| Crystal | Case | Method | Remark | Fermi level above the 4H-SiC VBM at which charge states -2 and -3 have equal formation energy [eV] | -2/-3 ionization level below the CBM of 4H-SiC [eV] | Trap energy E_T − E_V for the -2/-3 transition, with respect to the a-SiO2 valence band [eV] | E_CBM(a-SiO2) − ε(-2/-3) [eV] |
|---|---|---|---|---|---|---|---|
| near-interface V_Si at SiO2/4H-SiC(1-100) | on the 4H-SiC side, 3.8 Å from interface 2, site with 4 C nearest neighbors | HSE06 | one site in one model; this method missed its lab check | 2.87 | 0.27 | 5.36 | 2.11 |